We ran DFT-r2SCAN on a (010) slab of monoclinic Sr2GeO4 (P2_1/c) (a half-occupied layer of Sr termination above O) and found that its outward relaxation of surface Sr atoms relative to the slab center is -0.18 Å.
When the (10-17) surface of LaAgTeS (R-3m) (ending in S over Te) is calculated with r2SCAN+rVV10, the outward relaxation of surface S atoms relative to the slab center is 0.09 Å.